Computed values

Q: What does r2SCAN meta-GGA give for an In atom (bonded to 6 O; 3.66 Å from the defect) at interstitial H (charge -1; as H on metal; nearest metals Zn at 1.8 Å, In at 2.0 Å, Zn at 2.1 Å, Ga at 3.1 Å and Ga at 3.4 Å) in amorphous InGaZnO4 (cooled at 3 K/ps) (remark: such values missed their lab check, which had only other elements; a learned potential made the glass; usually not the lowest form at this charge; includes a lasting rearrangement of the glass)?
A: The QCC C_Q for In-115 is -229 MHz and the EFG tensor asymmetry is 0.56.